Simulation summary

| crystal | symmetry | theory | result |
|---|---|---|---|
| Cu2WTe4 | I-42m | r²SCAN+rVV10 | in-plane electron effective mass m*ab 1.2 m0; effective mass of electrons along the crystallographic c axis 0.99 m0 |
| YSc3(BO3)4 | P-1 | r2SCAN meta-GGA | electron effective mass at 18° from [110] 1.7 m0; electron effective mass at 14° from [101] 2.0 m0; electron effective mass at 18° from [1−1−1] 2.1 m0 |
| CaFr2Br2Cl2 | I4/mmm | r²SCAN+rVV10 | in-plane electron effective mass m*ab 0.35 m0; effective mass of electrons along the crystallographic c axis 0.37 m0 |
| iron aluminate | P1 | r²SCAN+U | electron effective mass along a 4.4 m0; me* at 14° from the (010) plane normal 8.7 m0; electron effective mass at 13° from the normal to the ab plane 9.8 m0 |
| Bi2LaLi3 | P-3m1 | r2SCAN meta-GGA | in-plane electron effective mass m*ab 0.32 m0; effective mass of electrons along the crystallographic c axis 0.45 m0 |
| Pr2Te4O11 | C2/c | r2SCAN meta-GGA | effective electron mass at 14° to the c direction 1.0 m0; electron effective mass along [010] 3.4 m0; conduction-band effective mass 14° off the bc-plane normal 4.0 m0 |
| rubidium aluminum sulfate | P-3m1 | r2SCAN meta-GGA | in-plane electron effective mass m*ab 0.52 m0; effective mass of electrons along the crystallographic c axis 0.55 m0 |
| Au4RbFrP2 | I-4m2 | r²SCAN+rVV10 | in-plane electron effective mass m*ab 0.16 m0; effective mass of electrons along the crystallographic c axis 7.6 m0 |
| Cs2SnN6H12 | P-3 | r²SCAN+rVV10 | in-plane electron effective mass m*ab 0.37 m0; effective mass of electrons along the crystallographic c axis 0.40 m0 |
| lanthanum dioxymonocyanamide | P-3m1 | r2SCAN meta-GGA | in-plane electron effective mass m*ab 1.2 m0; effective mass of electrons along the crystallographic c axis 24 m0 |
| CeCsTeSe | P-3m1 | r²SCAN+rVV10 | in-plane electron effective mass m*ab 13 m0 |
| C11H10N4O3 | P-1 | r²SCAN+rVV10 | electron effective mass at 7° from [011] 4.2 m0; electron effective mass at 25° from [01−1] 8.9 m0; electron mass 19° off the a-axis 22 m0 |
| SnBa2S5 | P21/c | r²SCAN+rVV10 | conduction-band effective mass 18° off the bc-plane normal 0.97 m0; electron effective mass along [010] 1.2 m0; effective electron mass at 18° to the c direction 1.8 m0 |
| TcSr3LiO6 | R-3c | r2SCAN meta-GGA | in-plane electron effective mass m*ab 32 m0; effective mass of electrons along the crystallographic c axis 9.0 m0 |
| alpha-Rb2Al2O7B2 | - | r2SCAN meta-GGA | [101]-direction electron mass 0.53 m0; conduction-band effective mass normal to that direction 0.49 m0 |
| C6H4CaN2O5 | P21/c | r²SCAN+rVV10 | effective electron mass at 12° to the c direction 2.1 m0; electron effective mass along [010] 3.5 m0; conduction-band effective mass 12° off the bc-plane normal 3.6 m0 |